Calculated properties

- B4PAsSb2 (space group Pmm2): mTASK calculated largest gap near E_F 0.448 eV, calculated energy separation between the highest filled and lowest empty states 0.448 eV